Computed values

1. α-cristobalite SiO2(101) slab with 4.9 Si-H terminations per nm² of surface, reaction Si-H* + RuO4 → Si-(RuO4·H)*, 1.63 nm² supercell: r2SCAN+rVV10 (remark: this method missed its lab check on barriers; a lower, reacted state exists) barrier height measured from the adsorbed state 0.45 eV